Simulation summary

With r2SCAN, we obtain for BaZrSiO5 [C2/c] a magnitude of e²qQ/h at the Zr site of 85.6 MHz, a maximum zirconium nuclear quadrupole resonance (NQR) frequency of 24.3 MHz, an electric field gradient (EFG) Vzz at silicon nuclei of -0.65 ×10²¹ V/m² and an EFG asymmetry parameter η at the Si site of 0.20.
With r2SCAN, we obtain for Ti5ZnAl2 [I4/mmm] a magnitude of e²qQ/h at the Al site of 6.67 MHz and a maximum aluminum nuclear quadrupole resonance (NQR) frequency of 2.00 MHz.
With r²SCAN+rVV10, we obtain for Ba2Au3InSb4 [P-4m2] a magnitude of e²qQ/h at the In site of 173 MHz and a maximum indium nuclear quadrupole resonance (NQR) frequency of 28.8 MHz.
Calculations on NbPdAuZn [P4mm] with r2SCAN yield a magnitude of e²qQ/h at the Pd site of 41.9 MHz, a maximum palladium nuclear quadrupole resonance (NQR) frequency of 12.6 MHz, an electric field gradient (EFG) Vzz at zinc nuclei of -0.33 ×10²¹ V/m², an EFG asymmetry parameter η at the Zn site of 0.00, a magnitude of e²qQ/h at the Zn site of 0.965 MHz and a maximum zinc nuclear quadrupole resonance (NQR) frequency of 0.289 MHz.
Calculations on IrSbXeF12 [Cc] with r²SCAN+rVV10 yield a magnitude of e²qQ/h at the Xe site of 696 MHz and a maximum xenon nuclear quadrupole resonance (NQR) frequency of 348 MHz.
Calculations on ordered Mg0.5Zn0.5Ag3 [P-6m2] with r2SCAN yield a magnitude of e²qQ/h at the Zn site of 1.18 MHz and a maximum zinc nuclear quadrupole resonance (NQR) frequency of 0.354 MHz.
With r²SCAN+U, we obtain for Sr2CuPtO6 [P2_1/c] a magnitude of e²qQ/h at the Cu site of 96.0 MHz and a maximum copper nuclear quadrupole resonance (NQR) frequency of 48.1 MHz.
Calculations on Ca2InBiSb [P21/m] with r²SCAN+rVV10 yield a magnitude of e²qQ/h at the Bi site of 793 MHz, a maximum bismuth nuclear quadrupole resonance (NQR) frequency of 129 MHz, an electric field gradient (EFG) Vzz at antimony nuclei of 21.8 ×10²¹ V/m², an EFG asymmetry parameter η at the Sb site of 0.27, a magnitude of e²qQ/h at the Sb site of 287 MHz and a maximum antimony nuclear quadrupole resonance (NQR) frequency of 84.8 MHz.
With r2SCAN, we obtain for Au6GaGe [P-1] a magnitude of e²qQ/h at the Ge site of 28.0 MHz and a maximum germanium nuclear quadrupole resonance (NQR) frequency of 4.67 MHz.
Calculations on Mg3Ni2Al [Fd-3m] with r2SCAN yield a magnitude of e²qQ/h at the Ni site of 9.90 MHz, a maximum nickel nuclear quadrupole resonance (NQR) frequency of 4.95 MHz, an electric field gradient (EFG) Vzz at aluminum nuclei of -2.37 ×10²¹ V/m², an EFG asymmetry parameter η at the Al site of 0.00, a magnitude of e²qQ/h at the Al site of 8.41 MHz and a maximum aluminum nuclear quadrupole resonance (NQR) frequency of 2.52 MHz.
Calculations on Ce2TaNbN6 [P2_1/c] with r2SCAN yield a magnitude of e²qQ/h at the Nb site of 24.1 MHz and a maximum niobium nuclear quadrupole resonance (NQR) frequency of 3.68 MHz.
With r2SCAN, we obtain for CaPd8Cu4 [I4/mmm] a magnitude of e²qQ/h at the Cu site of 9.14 MHz and a maximum copper nuclear quadrupole resonance (NQR) frequency of 4.65 MHz.